{"formula": "AsH2K", "sg": "C2", "xc": "r2SCAN meta-GGA", "magnetic moment per atom [μB per atom]": 0.00}
{"formula": "BiF4Li", "sg": "P21/c", "xc": "r2SCAN meta-GGA", "heat of formation [eV atom⁻¹]": -2.67}
{"formula": "bromine chloride (BrCl)", "sg": "Cmcm", "xc": "r2SCAN+rVV10", "D_calc [g/cc]": 3.41, "cohesive energy (E_coh) [eV atom⁻¹]": 1.53}
{"formula": "K2O2Zn", "sg": "Ibam", "case": "temperature: 300", "xc": "Boltzmann equation in PET-MAD, on a structure that the potential relaxed and DFT didn't", "average lattice thermal conductivity at 300 K from the Boltzmann transport equation with a machine-learned potential [W/m-K]": 1.41, "largest principal value of the lattice thermal conductivity tensor at 300 K (machine learning interatomic potential, phonon BTE) [W/m-K]": 1.95, "Boltzmann-transport lattice thermal conductivity κl along the poorest-conducting direction at 300 K from a machine-learned force field [W/m-K]": 0.89, "ratio of largest to smallest principal lattice thermal conductivity at 300 K from the phonon Boltzmann equation with a machine-learnt potential": 2.20, "average lattice thermal conductivity without isotope scattering at 300 K from the Boltzmann transport equation with a machine-learned interatomic potential [W/m-K]": 1.42, "MLIP-BTE average phonon linewidth normalized by frequency at 300 K [%]": 7.8}